Calculated properties

TaAlBa2O6 [#225], V_{Ta}^{0} defect, 40-atom simulation cell, with respect to the elemental phases by LAK (remark: doubtful: it includes the strain energy of another functional's geometry) => E_form 17.89 eV
SnGe2SiO8 [Cmmm], neutral O vacancy (next to 2 Ge and 1 Sn), 24-atom cell, from the pure elements by MACE-MPA-0 (machine-learned potential) => E_form 3.91 eV
RbAu4In2 [I4/mcm], neutral Au-on-In antisite, 28-atom cell, from the pure elements by PBE+D4 (remark: doubtful: it includes the strain energy of another functional's geometry) => E_form 0.68 eV
ZrZn2Ga [P4/mmm], neutral Zn-on-Ga antisite, 32-atom cell, from the pure elements by PBEsol (remark: doubtful) => E_form 0.67 eV